Relaxed structures from a DFT study of Sc on Si's site at the Si core of the 90° Shockley partial in SiC (F-43m)

They can include metastable forms and reference structures, such as a clean host or a free molecule. Learned potentials proposed many of the starting structures, and made any amorphous part.

The defect in the dipole's cell (C288ScSi287, net moment 1 μB), relaxed in r2SCAN:
576
Lattice="15.0888 -15.1411 0.0158 16.9147 15.1411 -0.0209 0 0 12.3218" pbc="T T T"
C 15.707 -12.929 0.013
Si 17.46 -12.289 0.018
C 12.055 -10.42 0.013
C 17.394 -10.399 0.011
Si 13.839 -9.784 0.013
Si 19.148 -9.742 0.008
C 8.447 -7.879 0.02
C 13.827 -7.889 0.008
Si 15.612 -7.259 0.007
Si 10.249 -7.25 0.007
C 15.65 -5.368 0.003
C 20.929 -5.378 0.006
Si 22.702 -4.786 0.022
Si 17.437 -4.735 0.002
Si 6.652 -4.618 0.013
C 22.755 -2.9 0.023
C 27.848 -2.921 0.008
C 6.638 -2.621 0.007
Si 2.884 -2.193 0.017
C 2.614 -0.308 0.035
Si 0.812 0.319 0.007
C 16.266 2.207 -0.006
C 27.267 2.155 0.007
Si 29.044 2.824 -0.004
C 12.837 4.724 0
C 18.152 4.736 -0.001
C 23.549 4.685 0.03
Si 25.353 5.331 0.007
Si 14.611 5.356 -0.001
Si 19.953 5.363 0.005
C 9.344 7.242 -0.001
C 14.629 7.238 0.004
C 19.979 7.268 0.003
Si 11.106 7.849 0.019
Si 16.397 7.88 -0.001
Si 21.776 7.912 0.009
C 11.085 9.711 0.047
C 16.365 9.768 -0.003
C 21.771 9.835 -0.001
Si 12.831 10.351 0.005
Si 18.132 10.408 -0.005
C 18.036 12.296 -0.012
Si 14.473 12.904 -0.016
Si 23.543 2.757 0.066
Si 24.525 -2.326 0.17
C 25.057 -0.502 0.607
C 26.59 -0.496 1.317
C 13.052 -12.94 1.549
C 20.021 -10.351 1.55
C 16.494 -7.887 1.547
C 21.775 -7.874 1.542
Si 12.936 -7.263 1.549
Si 18.264 -7.251 1.546
C 12.975 -5.361 1.547
C 18.295 -5.368 1.543
Si 20.069 -4.752 1.545
Si 9.392 -4.689 1.531
Si 14.78 -4.736 1.544
C 20.152 -2.868 1.537
C 9.466 -2.784 1.505
C 14.885 -2.844 1.542
Si 11.34 -2.182 1.528
Si 16.7 -2.209 1.535
C 22.171 -0.381 1.487
C 11.608 -0.298 1.51
C 16.928 -0.321 1.519
Si 13.425 0.323 1.52
Si 18.756 0.311 1.494
Si 30.174 0.308 1.514
C 3.252 2.232 1.545
C 13.613 2.206 1.53
C 18.954 2.199 1.525
C 8.414 2.351 1.524
Si 15.404 2.841 1.531
Si 20.791 2.806 1.532
Si 4.976 2.911 1.518
Si 10.178 2.909 1.532
C 15.484 4.727 1.538
C 20.845 4.713 1.542
C 26.244 4.665 1.541
C 10.212 4.767 1.535
Si 6.686 5.412 1.518
Si 11.979 5.364 1.543
Si 17.268 5.365 1.538
C 17.291 7.256 1.54
Si 13.746 7.864 1.546
Si 19.074 7.893 1.541
C 13.716 9.742 1.548
C 19.049 9.787 1.536
Si 15.465 10.391 1.537
Si 20.831 10.44 1.538
C 15.374 12.276 1.525
Si 17.113 12.929 1.526
C 16.886 14.819 1.523
Si 14.815 -12.3 1.554
C 14.739 -10.41 1.552
Si 11.134 -9.811 1.555
Si 16.508 -9.775 1.551
C 11.136 -7.895 1.551
Si 23.547 -7.293 1.55
Si 7.548 -7.223 1.558
C 23.545 -5.446 1.559
C 7.564 -5.278 1.551
Si 25.295 -4.84 1.625
C 3.836 -2.818 1.555
Si 21.927 -2.272 1.552
Si 26.968 -2.332 1.555
Si 5.612 -2.105 1.615
Si 3.479 0.345 1.575
Si 8.39 0.514 1.56
Si 26.269 2.725 1.553
Si 22.654 5.333 1.568
C 11.987 7.23 1.554
C 22.672 7.26 1.551
C 25.266 -2.998 1.715
C 24.382 2.107 1.657
C 5.233 -0.301 1.754
Si 23.92 0.232 1.869
C 9.113 -0.304 3.037
C 29.278 -0.34 3.014
Si 21.338 0.269 3.016
Si 27.402 0.261 2.965
C 15.711 -12.928 3.096
Si 17.462 -12.287 3.098
C 12.052 -10.428 3.092
C 17.392 -10.401 3.095
Si 13.837 -9.789 3.09
Si 19.145 -9.753 3.091
C 8.445 -7.883 3.097
C 13.828 -7.893 3.087
C 19.13 -7.881 3.09
Si 15.612 -7.261 3.086
Si 20.893 -7.269 3.084
Si 10.245 -7.245 3.091
C 15.652 -5.371 3.082
C 20.905 -5.412 3.085
C 10.272 -5.325 3.086
Si 22.672 -4.845 3.091
Si 12.092 -4.716 3.087
Si 17.436 -4.737 3.082
Si 6.66 -4.636 3.103
C 22.679 -3.019 3.088
C 27.851 -2.907 3.102
C 12.178 -2.813 3.091
C 17.539 -2.849 3.075
C 6.664 -2.674 3.111
Si 2.874 -2.186 3.09
Si 14.026 -2.202 3.082
Si 19.328 -2.224 3.074
Si 8.607 -2.137 3.058
C 2.603 -0.301 3.103
C 14.247 -0.315 3.075
C 19.543 -0.335 3.051
Si 0.816 0.321 3.081
Si 10.852 0.346 3.09
Si 16.079 0.32 3.065
C 11.004 2.228 3.068
C 16.269 2.207 3.068
C 21.654 2.157 3.094
C 27.242 2.16 3.066
C 5.811 2.359 3.088
Si 12.778 2.848 3.076
Si 18.077 2.839 3.067
Si 29.033 2.813 3.063
Si 7.547 2.983 3.063
C 12.841 4.727 3.082
C 18.154 4.733 3.075
C 23.545 4.683 3.129
C 7.57 4.824 3.061
Si 25.352 5.327 3.087
Si 9.339 5.394 3.074
Si 14.614 5.358 3.08
Si 19.954 5.359 3.081
C 9.34 7.248 3.081
C 14.629 7.239 3.084
C 19.979 7.265 3.08
Si 11.108 7.842 3.1
Si 16.397 7.88 3.08
Si 21.774 7.908 3.088
C 11.094 9.695 3.128
C 16.364 9.768 3.077
C 21.77 9.832 3.079
Si 12.83 10.354 3.094
Si 18.13 10.408 3.074
C 18.032 12.295 3.067
Si 14.468 12.913 3.057
Si 6.004 0.502 3.218
Si 23.531 2.757 3.185
Si 24.36 -2.349 3.267
C 23.844 -0.514 3.731
Si 8.099 0.512 4.34
C 22.303 -0.502 4.402
C 26.732 -0.383 4.548
C 13.036 -12.943 4.626
Si 14.808 -12.305 4.633
C 14.734 -10.414 4.633
C 20.025 -10.357 4.642
Si 11.152 -9.79 4.633
Si 16.504 -9.777 4.632
C 11.146 -7.885 4.628
C 16.49 -7.89 4.628
C 21.775 -7.87 4.628
Si 12.941 -7.258 4.626
Si 18.259 -7.254 4.627
Si 23.547 -7.284 4.638
Si 7.547 -7.236 4.64
C 12.981 -5.361 4.62
C 18.29 -5.374 4.624
C 23.547 -5.429 4.644
C 7.557 -5.308 4.638
Si 20.063 -4.765 4.623
Si 9.375 -4.68 4.635
Si 14.783 -4.735 4.62
C 20.138 -2.891 4.618
C 3.815 -2.826 4.627
C 9.417 -2.754 4.641
C 14.892 -2.844 4.614
Si 21.909 -2.328 4.609
Si 26.962 -2.275 4.632
Si 11.308 -2.163 4.648
Si 16.701 -2.206 4.613
Si 5.583 -2.136 4.643
C 16.923 -0.319 4.603
Si 13.433 0.333 4.637
Si 18.734 0.315 4.593
Si 30.151 0.305 4.576
C 3.249 2.231 4.633
C 13.632 2.215 4.615
C 18.941 2.204 4.611
C 8.43 2.329 4.578
Si 15.418 2.844 4.612
Si 20.77 2.819 4.618
Si 26.338 2.804 4.638
Si 4.97 2.914 4.633
Si 10.188 2.903 4.606
C 15.491 4.731 4.618
C 20.837 4.72 4.626
C 26.279 4.709 4.623
C 10.213 4.767 4.611
Si 22.646 5.34 4.649
Si 6.689 5.414 4.608
Si 11.982 5.368 4.625
Si 17.273 5.364 4.617
C 11.988 7.232 4.637
C 17.291 7.254 4.619
C 22.666 7.258 4.632
Si 13.749 7.864 4.626
Si 19.072 7.888 4.621
C 13.719 9.738 4.627
C 19.042 9.781 4.615
Si 15.466 10.394 4.616
Si 20.821 10.426 4.616
C 15.373 12.283 4.604
Si 17.114 12.931 4.604
C 16.882 14.822 4.593
Si 25.304 -4.829 4.683
C 25.28 -2.977 4.739
C 5.175 -0.275 4.719
C 11.591 -0.277 4.679
Si 3.422 0.337 4.652
C 24.555 2.14 4.741
Si 24.987 0.257 4.954
C 7.817 -0.291 6.009
Si 21.511 0.26 6.045
Si 19.34 -2.219 6.149
Si 8.326 -2.148 6.111
C 14.301 -0.32 6.149
C 19.629 -0.336 6.095
C 29.355 -0.343 6.129
Si 16.095 0.321 6.143
Si 27.565 0.26 6.083
C 21.686 2.158 6.136
Si 7.58 2.947 6.123
C 7.575 4.799 6.139
C 18.036 12.299 6.149
Si 14.473 12.905 6.145
C 15.708 -12.929 6.177
Si 17.457 -12.287 6.181
C 12.055 -10.422 6.174
C 17.393 -10.398 6.175
Si 13.838 -9.785 6.173
Si 19.145 -9.743 6.173
C 8.447 -7.887 6.18
C 13.828 -7.891 6.167
C 19.137 -7.868 6.169
Si 10.247 -7.252 6.168
Si 15.611 -7.259 6.167
Si 20.904 -7.249 6.167
C 15.652 -5.367 6.162
C 20.929 -5.377 6.168
C 10.283 -5.34 6.157
Si 22.702 -4.786 6.183
Si 6.606 -4.698 6.176
Si 12.101 -4.727 6.159
Si 17.437 -4.733 6.161
C 22.755 -2.9 6.183
C 27.847 -2.92 6.169
C 6.533 -2.809 6.174
C 12.208 -2.835 6.152
C 17.543 -2.843 6.154
Si 2.881 -2.191 6.178
Si 14.044 -2.204 6.154
C 2.621 -0.306 6.203
Si 0.81 0.32 6.171
Si 6.044 0.369 6.201
C 16.275 2.209 6.153
C 27.265 2.155 6.168
C 5.873 2.263 6.159
C 11.071 2.344 6.152
Si 18.077 2.843 6.152
Si 23.542 2.756 6.226
Si 29.043 2.823 6.157
Si 12.824 2.895 6.156
C 18.152 4.733 6.159
C 23.548 4.681 6.19
C 12.867 4.761 6.164
Si 25.352 5.327 6.167
Si 9.341 5.39 6.15
Si 14.629 5.376 6.161
Si 19.949 5.356 6.165
C 9.341 7.243 6.159
C 14.638 7.253 6.166
C 19.968 7.254 6.164
Si 11.105 7.85 6.18
Si 16.403 7.887 6.16
Si 21.758 7.889 6.17
C 11.084 9.713 6.208
C 16.367 9.773 6.158
C 21.736 9.79 6.16
Si 12.831 10.352 6.166
Si 18.132 10.411 6.156
Si 24.525 -2.326 6.331
Si 10.916 0.497 6.28
C 25.055 -0.502 6.768
Si 8.815 0.515 7.335
C 26.589 -0.496 7.478
C 9.425 -2.74 7.617
C 22.169 -0.38 7.648
C 8.45 2.326 7.639
C 13.05 -12.94 7.71
Si 14.812 -12.299 7.715
C 14.737 -10.41 7.712
C 20.03 -10.369 7.702
Si 11.134 -9.813 7.715
Si 16.505 -9.773 7.713
C 11.137 -7.899 7.709
C 16.492 -7.885 7.707
C 21.775 -7.878 7.703
Si 12.937 -7.266 7.707
Si 23.546 -7.293 7.712
Si 7.549 -7.235 7.722
Si 18.261 -7.247 7.706
C 12.979 -5.366 7.701
C 18.294 -5.365 7.702
C 23.544 -5.445 7.72
C 7.56 -5.304 7.71
Si 20.069 -4.75 7.706
Si 9.379 -4.673 7.673
Si 14.782 -4.737 7.701
C 20.151 -2.866 7.698
C 3.833 -2.809 7.724
C 14.894 -2.844 7.696
Si 21.926 -2.271 7.713
Si 26.967 -2.332 7.716
Si 11.353 -2.165 7.675
Si 16.706 -2.205 7.693
Si 5.621 -2.143 7.732
C 11.767 -0.31 7.718
C 16.942 -0.319 7.677
Si 3.48 0.344 7.742
Si 13.51 0.323 7.702
Si 18.762 0.312 7.654
Si 30.17 0.308 7.673
C 3.262 2.23 7.705
C 13.646 2.214 7.696
C 18.957 2.2 7.686
Si 26.268 2.724 7.715
Si 15.424 2.848 7.697
Si 20.792 2.806 7.693
Si 4.985 2.899 7.693
Si 10.2 2.949 7.683
C 15.495 4.734 7.7
C 20.845 4.71 7.704
C 26.243 4.664 7.703
C 10.219 4.796 7.699
Si 22.654 5.329 7.729
Si 6.691 5.408 7.678
Si 11.989 5.379 7.703
Si 17.275 5.368 7.7
C 11.991 7.241 7.716
C 17.293 7.258 7.702
C 22.67 7.252 7.712
Si 13.75 7.871 7.707
Si 19.074 7.893 7.702
C 13.717 9.747 7.71
C 19.046 9.788 7.699
Si 15.467 10.394 7.699
Si 20.827 10.435 7.7
C 15.374 12.278 7.687
Si 17.113 12.93 7.688
C 16.879 14.819 7.68
Si 25.294 -4.84 7.786
C 5.359 -0.256 7.784
C 24.381 2.107 7.818
C 25.265 -2.997 7.876
Si 23.918 0.232 8.029
C 9.101 -0.274 9.044
Si 27.401 0.261 9.126
Si 19.145 -9.753 9.246
C 13.827 -7.894 9.248
C 19.13 -7.881 9.243
Si 15.611 -7.261 9.247
Si 20.894 -7.27 9.244
Si 10.246 -7.244 9.244
C 15.651 -5.37 9.243
C 20.905 -5.413 9.246
C 10.276 -5.323 9.226
Si 12.099 -4.724 9.237
Si 17.436 -4.735 9.242
C 22.678 -3.019 9.249
C 12.198 -2.829 9.229
C 17.539 -2.847 9.237
C 6.667 -2.681 9.247
Si 14.045 -2.202 9.235
Si 19.329 -2.222 9.236
Si 8.614 -2.115 9.188
C 2.598 -0.303 9.248
C 19.544 -0.333 9.215
C 29.276 -0.34 9.174
Si 0.812 0.322 9.231
Si 10.889 0.338 9.211
Si 16.111 0.32 9.235
Si 21.339 0.27 9.179
C 11.011 2.232 9.216
C 16.28 2.209 9.236
C 27.241 2.16 9.227
C 5.835 2.331 9.246
Si 12.786 2.85 9.23
Si 18.083 2.841 9.232
Si 29.032 2.813 9.224
Si 7.573 2.956 9.184
C 12.845 4.73 9.241
C 18.157 4.735 9.238
C 7.576 4.807 9.21
Si 9.339 5.4 9.235
Si 14.617 5.36 9.24
Si 19.956 5.36 9.243
C 14.631 7.241 9.245
C 9.339 7.252 9.244
C 19.98 7.265 9.242
Si 16.399 7.881 9.242
Si 21.775 7.908 9.247
C 16.365 9.768 9.239
C 21.772 9.831 9.239
Si 18.13 10.408 9.238
C 18.032 12.295 9.23
Si 14.468 12.914 9.219
C 15.711 -12.927 9.253
Si 17.462 -12.286 9.261
C 12.051 -10.428 9.253
C 17.392 -10.401 9.251
Si 13.836 -9.789 9.252
C 8.446 -7.882 9.262
Si 22.671 -4.845 9.253
Si 6.664 -4.638 9.252
C 27.85 -2.907 9.264
Si 2.874 -2.189 9.26
C 14.312 -0.317 9.251
C 21.655 2.158 9.257
Si 23.531 2.758 9.347
C 23.545 4.683 9.291
Si 25.353 5.327 9.251
Si 11.108 7.844 9.263
C 11.093 9.696 9.29
Si 12.83 10.355 9.256
Si 24.359 -2.349 9.428
Si 6.007 0.486 9.404
C 23.844 -0.514 9.892
Si 8.261 0.534 10.469
C 22.304 -0.501 10.564
C 26.733 -0.383 10.711
C 5.092 -0.348 10.706
Si 30.152 0.305 10.735
C 8.425 2.355 10.723
C 16.884 14.822 10.748
C 13.037 -12.943 10.786
Si 14.808 -12.305 10.793
C 14.735 -10.413 10.793
C 20.021 -10.349 10.783
Si 11.152 -9.788 10.793
Si 16.505 -9.777 10.793
C 11.146 -7.881 10.786
C 16.49 -7.889 10.788
C 21.778 -7.875 10.785
Si 12.941 -7.258 10.787
Si 18.26 -7.254 10.785
Si 23.547 -7.284 10.8
Si 7.549 -7.224 10.804
C 12.981 -5.361 10.78
C 18.29 -5.374 10.784
C 23.547 -5.429 10.806
C 7.567 -5.281 10.797
Si 20.063 -4.765 10.784
Si 25.304 -4.829 10.845
Si 9.393 -4.686 10.774
Si 14.783 -4.736 10.782
C 20.138 -2.891 10.78
C 3.818 -2.841 10.797
C 9.471 -2.778 10.752
C 14.893 -2.846 10.778
Si 21.909 -2.328 10.771
Si 26.962 -2.275 10.794
Si 11.346 -2.188 10.772
Si 16.704 -2.206 10.778
Si 5.581 -2.13 10.754
C 11.625 -0.305 10.784
C 16.934 -0.32 10.779
Si 3.413 0.337 10.807
Si 13.449 0.323 10.78
Si 18.739 0.316 10.762
C 3.251 2.232 10.784
C 13.619 2.206 10.775
C 18.944 2.206 10.776
Si 15.41 2.841 10.775
Si 20.773 2.822 10.782
Si 26.338 2.804 10.8
Si 4.977 2.917 10.804
Si 10.178 2.907 10.752
C 15.486 4.727 10.78
C 20.839 4.724 10.788
C 26.279 4.71 10.785
C 10.215 4.767 10.769
Si 22.648 5.346 10.812
Si 6.691 5.406 10.762
Si 11.979 5.364 10.782
Si 17.271 5.363 10.779
C 11.988 7.229 10.798
C 17.291 7.253 10.781
C 22.671 7.268 10.793
Si 13.748 7.862 10.787
Si 19.073 7.888 10.782
C 13.719 9.736 10.789
C 19.045 9.779 10.777
Si 15.465 10.393 10.778
Si 20.825 10.427 10.779
C 15.372 12.282 10.765
Si 17.114 12.931 10.766
C 25.28 -2.976 10.901
C 24.555 2.141 10.903
Si 24.988 0.257 11.116
C 8.861 -0.22 12.191
Si 21.512 0.261 12.208
Si 27.567 0.26 12.244
C 19.137 -7.866 12.327
Si 20.905 -7.251 12.326
C 10.285 -5.34 12.317
Si 12.102 -4.729 12.321
C 12.207 -2.835 12.316
C 17.542 -2.846 12.319
Si 14.041 -2.208 12.318
Si 19.339 -2.22 12.312
Si 8.579 -2.125 12.283
C 14.275 -0.322 12.316
C 19.631 -0.337 12.261
C 29.359 -0.343 12.29
Sc 6.313 0.23 12.319
Si 16.081 0.318 12.31
Si 10.769 0.371 12.288
C 10.979 2.239 12.303
C 21.687 2.159 12.298
C 5.842 2.356 12.316
Si 12.767 2.845 12.313
Si 18.073 2.843 12.314
Si 7.549 2.962 12.285
C 7.583 4.812 12.301
Si 9.344 5.388 12.311
